compound  space group  case  functional  remark  result
SnY5S4  I4/m  -  GGA-PBEsol  -  formation energy -1.84 eV per atom
ZrIBr2  Ama2  chlorine on the iodine site (ClI), 1 of 8 replaced  HSE06+D3(BJ)  doubtful: the cells may differ in a second way, such as a distortion that only some of them made, so their differences needn't come from the stated change  density of states within about 0.4 eV of the Fermi level 0.044 states/eV per atom
(100) Ba4PBiO surface  I4mm  5.1 Å slab  GGA-PBEsol  -  surface energy 0.37 J/m²
(101) InPt2Sc3 surface  P4/mmm  6.3 Å slab  r²SCAN  -  work function 3.87 eV
Ga5NAs4  Imm2  -  HISS  -  density of states within about 0.4 eV of the Fermi level 0.005 states/eV per atom
(010) NiZr2S4 surface  Cm  5.5 Å slab  GGA-PBEsol  -  ionization potential 4.63 eV
Sn2Ba2S5O  I4/mmm  -  r²SCAN  doubtful  density of states within about 0.4 eV of the Fermi level 0.344 states/eV per atom
(100) Al4RhLa2Ge2 surface  I4/mmm  4.3 Å slab  PET-OMAD-S (machine-learned potential)  -  surface energy 1.21 J/m²
(110) In2SeS surface  Pmn2_1  11.4 Å slab  HSE  -  ionization potential 6.00 eV
(11-20) AlRuLa2O6 surface  R-3  8.3 Å slab  r²SCAN  -  largest spin moment on one atom 0.655 μB
Cu3AsSe4  I-42m  magnesium on the arsenic site (MgAs), 1 of 4 replaced  r²SCAN+rVV10  doubtful: it includes the strain energy of another functional's geometry  substitution energy -2.06 eV
Ni2HfSi2  I4/mmm  aluminum on the nickel site (AlNi), 1 of 10 replaced  GGA-PBEsol  -  substitution energy 1.08 eV
cassiterite (SnO2)  -  (101) surface, 10.7 Å slab  GGA-PBEsol  -  surface energy 1.56 J/m²
(101) AlNiNO surface  P4/nmm  15.6 Å slab  GAM  -  density of states within about 0.2 eV of the Fermi level 0.324 states/eV per atom
MgCoCrS4  Imma  -  r²SCAN+rVV10  -  largest spin moment on one atom 2.841 μB
Ga2In2Sc8ON11  Cm  -  AM05  -  calculated widest gap near the Fermi level 0.904 eV; calculated gap between filled and empty levels 0.000 eV
(10-10) In2Hf4BN surface  P-3m1  8.6 Å slab  GGA-PBEsol  -  surface energy 2.36 J/m²
Ga4SeS3  Cm  -  r²SCAN+D3(BJ)  -  formation energy -0.79 eV per atom
(10-10) Al7Zn2 surface  P-31m  8.5 Å slab  r²SCAN  -  calculated band gap 0.00 eV
Sn6Rh4La  I-42m  -  PET-OMat-S (machine-learned potential)  -  elastic constant C44 45.06 GPa; Poisson's ratio (Hill average) 0.304; longitudinal speed of sound in a polycrystal 4.404 km/s; transverse speed of sound in a polycrystal 2.337 km/s; elastic Debye temperature 277.4 K
Ta3W2Mo  Cmmm  Ag substituting for Mo, 16.7% Ag  GGA-PBEsol  -  density of states within about 0.4 eV of the Fermi level 0.669 states/eV per atom
(110) HgMnK2Cl6 surface  P-1  3.6 Å slab  HSE  not the ground state  largest spin moment on one atom 4.533 μB
GaAlPtAg3  Pm  -  SevenNet-l3i5 (machine-learned potential)  -  bulk modulus 97 GPa
Mg3Ba4  I4/mmm  -  GGA-PBEsol  -  formation energy -0.02 eV per atom